DFT results

monoclinic Sr₄SSe₃ (#13) | vdW-DF3-opt1 | hole mass (harmonic mean over directions) 0.445 m_e
hexagonal RhAl₃(11-20) surface (#194), 4.3 Å film | MS0 | work function 4.7 eV
α-MgCl₂ (#166) | rev-vdW-DF2 | energy of formation -2.1 eV/atom; vs experimental value: formation enthalpy = -641.83 kJ/mol (298 K)
monoclinic Pb₃Sn₂Se₂Te₃(100) surface (#12), 12.8 Å film | rSCAN | electron affinity 4.0 eV
TaNbP2 (Pc), Si substituting for P (next to 1 Nb and 5 Ta), 1 in 16 | r2SCAN | calculated gap between filled and empty levels 0.000 eV
Pd₅Ni₇, (100)-oriented slab, about 12 Å thick ({10-12} on the underlying hexagonal axes) | HSE06 | density of states within about 0.2 eV of the Fermi level 0.300 states/eV per atom | spin polarisation near the Fermi level -25.42 % | largest spin moment on one atom 1.389 μB
orthorhombic NiCu₃O₆ (#65), substitutional Cl on the O site (4-fold site), 1 in 18 | TM (remark: doubtful: it includes the strain energy of another functional's geometry) | substitution energy 0.9 eV
CaIn2Te4 (I422) | r2SCAN | energy of formation -0.8 eV/atom
tetragonal Hf₃Ge₂ (#127), substitutional Ti on the Ge site, 1 in 12 | OFR2 | density of states within about 0.4 eV of the Fermi level 0.660 states/eV per atom
monoclinic NbWS₄ (#8), substitutional Ta on the Nb site (site 1 of 2), 1 in 6 | HSE06+D3(BJ) | density of states within about 0.4 eV of the Fermi level 0.288 states/eV per atom
U2Co2Al (P4/mbm), Fe substituting for Co, 1 in 12 | r2SCAN | lattice constant a 7.053 Å | lattice constant c 3.347 Å | mean distance from the doped site to its 9 nearest neighbours 2.694 Å | change in volume per atom -0.192 %
rhombohedral VTe₂ (#160), atomically thin sheet, 4 layers | vdW-DF2 | calculated band gap 0.0 eV
tetragonal Al₂Se₃ (#109) | HSE06 | calculated widest gap near the Fermi level 3.534 eV | calculated gap between filled and empty levels 3.534 eV; vs experimental value: Al2Se3 (wurtzite, P63mc): band gap = 3.1 eV (298 K)
cubic Ti₃NbCo₈Al₄ (#221) | PBEsol | volume 12 Å³/atom
trigonal LaCuIn (#157), substitutional Pb on the In site, 1 in 9 | HSE06 | density of states within about 0.4 eV of the Fermi level 0.509 states/eV per atom
tetragonal CoCuSn₄ (#123), substitutional Ni on the Cu site, 1 in 4 | LDA | density of states within about 0.4 eV of the Fermi level 0.472 states/eV per atom